Task: estimate the ωB97X-D3(BJ) result for the TS of the ligand exchange WOCl4(g) + In(CH3)3(g) → WO(CH3)Cl3(g) + In(CH3)2Cl(g) (singlet path, step 1 of 2).
Answer: W–Cl distance (bond broken in the reaction) 2.44 Å, Mayer bond order of the W–Cl bond broken in the reaction 0.70, In–C distance (bond broken in the reaction) 2.29 Å, Mayer bond order of the In–C bond broken in the reaction 0.58, W–C distance (bond formed in the reaction) 2.57 Å and MBO(W–C) for the bond formed during the reaction 0.45